{"formula": "isolated P adatom on Cu(110)", "xc": "PBEsol", "remark": "the same calculation in r2SCAN+rVV10 missed its lab check on barriers", "adatom migration barrier for hopping in the most favourable direction [eV]": 0.414, "hopping diffusion barrier along the second easiest direction [eV]": 1.696}
{"formula": "one Ge adatom on H/Si(100)-(2×1) with H–Si–Si–H dimers", "xc": "HSE06//r2SCAN+rVV10", "remark": "the same calculation in r2SCAN+rVV10 missed its lab check on barriers", "adatom migration barrier for hopping in the most favourable direction [eV]": 1.192, "hopping diffusion barrier along the second easiest direction [eV]": 1.379}
{"formula": "isolated Ag adatom on Al(100)", "xc": "PBEsol", "remark": "the same calculation in r2SCAN+rVV10 missed its lab check on barriers", "adatom migration barrier for hopping in the most favourable direction [eV]": 0.674, "activation barrier for atomic exchange between the adatom and the surface layer [eV]": 0.400}
{"formula": "single Co adatom on the adsorbate-free W-terminated WC(0001) face", "xc": "rev-vdW-DF2", "remark": "the same calculation in r2SCAN+rVV10 missed its lab check on barriers", "adatom migration barrier for hopping in the most favourable direction [eV]": 0.457}
{"formula": "a single Hf adatom on bare TiN(111), ending in Ti", "xc": "r2SCAN+rVV10", "remark": "this method missed its lab check on barriers; the search for paths was incomplete; a saddle lies slightly off the traced path; the program warned about an electronic state; the slab's magnetism may be an artefact", "adatom migration barrier for hopping in the most favourable direction [eV]": 0.190}
{"formula": "Ag adatom on bare MgO(100)", "xc": "r2SCAN+rVV10", "remark": "this method missed its lab check on barriers", "adatom migration barrier for hopping in the most favourable direction [eV]": 0.157}
{"formula": "a single Cu adatom on Ge(100)-(2×1), with one H on each dimer atom", "xc": "HSE06//r2SCAN+rVV10", "remark": "the same calculation in r2SCAN+rVV10 missed its lab check on barriers; the adatom is metastable, as it's lower once it enters or rearranges the surface; it may sink or react before it hops; the program warned about an electronic state", "adatom migration barrier for hopping in the most favourable direction [eV]": 0.729, "hopping diffusion barrier along the second easiest direction [eV]": 0.729}
{"formula": "a single Pt adatom on Pd(100)", "xc": "r2SCAN+rVV10", "remark": "this method missed its lab check on barriers; the slab's magnetism may be an artefact", "adatom migration barrier for hopping in the most favourable direction [eV]": 1.130, "activation barrier for atomic exchange between the adatom and the surface layer [eV]": 0.787}
{"formula": "isolated Ta adatom on Fe(100)", "xc": "RPBE", "remark": "the same calculation in r2SCAN+rVV10 missed its lab check on barriers", "adatom migration barrier for hopping in the most favourable direction [eV]": 0.500, "activation barrier for atomic exchange between the adatom and the surface layer [eV]": 0.644}
{"formula": "single adatom of W on Ta(110) with one quarter of its top-layer sites taken by Pt", "xc": "PBEsol", "remark": "not checked against measurements; the added element's arrangement is assumed", "adatom migration barrier for hopping in the most favourable direction [eV]": 1.673, "activation barrier for atomic exchange between the adatom and the surface layer [eV]": 1.213}
{"formula": "single V atom adsorbed on monolayer 1T-ZrS2", "xc": "PBEsol", "remark": "the same calculation in r2SCAN+rVV10 missed its lab check on barriers", "adatom migration barrier for hopping in the most favourable direction [eV]": 1.158}
{"formula": "a single Ge adatom on bare β-Mo2N(001)", "xc": "RPBE", "remark": "the same calculation in r2SCAN+rVV10 missed its lab check on barriers", "adatom migration barrier for hopping in the most favourable direction [eV]": 1.171}
{"formula": "single nickel adatom on titanium (0001) subjected to 3% in-plane biaxial compression", "xc": "PBEsol", "remark": "not checked against measurements; probably depends on the cell's size; the program warned about an electronic state; the clean slab's structure differs between functionals", "adatom migration barrier for hopping in the most favourable direction [eV]": 0.186}
{"formula": "single Ge atom adsorbed on monolayer 1T-PtS2", "xc": "HSE06//r2SCAN+rVV10", "remark": "the same calculation in r2SCAN+rVV10 missed its lab check on barriers", "adatom migration barrier for hopping in the most favourable direction [eV]": 0.087}
{"formula": "single Rh adatom on one-layer MoTe2", "xc": "r2SCAN+rVV10", "remark": "this method missed its lab check on barriers", "adatom migration barrier for hopping in the most favourable direction [eV]": 0.930}
{"formula": "single Mg atom adsorbed on monolayer 1T-HfS2", "xc": "HSE06//r2SCAN+rVV10", "remark": "the same calculation in r2SCAN+rVV10 missed its lab check on barriers; the program warned about an electronic state; may depend on the cell and k-mesh", "adatom migration barrier for hopping in the most favourable direction [eV]": 0.316}
{"formula": "one Au atom on an otherwise adsorbate-free monoclinic ZrO2(-111) slab", "xc": "PBEsol", "remark": "the same calculation in r2SCAN+rVV10 missed its lab check on barriers", "adatom migration barrier for hopping in the most favourable direction [eV]": 0.327, "hopping diffusion barrier along the second easiest direction [eV]": 0.446}
{"formula": "one W atom adsorbed on two Ag monolayers grown pseudomorphically on Mo(110)", "xc": "RPBE", "remark": "not checked against measurements; a lower site may have been missed; the adatom is metastable, as it's lower once it enters or rearranges the surface; it may sink or react before it hops; probably depends on the cell's size; the added element's arrangement is assumed", "adatom migration barrier for hopping in the most favourable direction [eV]": 0.150, "hopping diffusion barrier along the second easiest direction [eV]": 0.150}
{"formula": "a single Rh adatom on Zn(0001)", "xc": "r2SCAN+rVV10", "remark": "this method missed its lab check on barriers; the adatom is partly embedded, or the surface buckles under it", "adatom migration barrier for hopping in the most favourable direction [eV]": 0.399}
{"formula": "single Cu adatom on monolayer h-BN under 3% of biaxial tension", "xc": "r2SCAN+rVV10", "remark": "this method missed its lab check on barriers", "adatom migration barrier for hopping in the most favourable direction [eV]": 0.151}
{"formula": "single Ti adatom on bare CoSi2(111), ending in a Si-Co-Si trilayer", "xc": "rev-vdW-DF2", "remark": "the same calculation in r2SCAN+rVV10 missed its lab check on barriers", "adatom migration barrier for hopping in the most favourable direction [eV]": 1.537}
{"formula": "single S adatom on clean NiSi(010) (Pnma setting with b as the shortest axis)", "xc": "r2SCAN+rVV10", "remark": "this method missed its lab check on barriers; probably depends on the cell's size; the thin slab distorts; the surface is metastable, as it has a lower form", "adatom migration barrier for hopping in the most favourable direction [eV]": 0.783, "hopping diffusion barrier along the second easiest direction [eV]": 1.554}